Q: What does r2SCAN meta-GGA give for the (101) surface of Hf3Mn2Ir (space group P4/mmm) (12.0 Å film) (remark: doubtful: it includes the strain energy of another functional's geometry)?
A: The surface energy γ is 1.9 J/m^2.

Q: What does r2SCAN meta-GGA give for the (110) facet of Heusler SnPd2Y (t_film = 9.5 Å)?
A: The surface energy γ is 1.1 J/m^2.

Q: What does r2SCAN meta-GGA give for the (010) facet of monoclinic GaScY2N4 (space group C2/m) (t_film = 8.1 Å)?
A: The surface energy γ is 2.3 J/m^2.

Task: estimate the DFT-LDA result for the (100) facet of tetragonal NbTa2Ge2 (space group P4/mbm) (t_film = 10.2 Å) (remark: doubtful: it includes the strain energy of another functional's geometry).
Answer: surface energy γ 2.5 J/m^2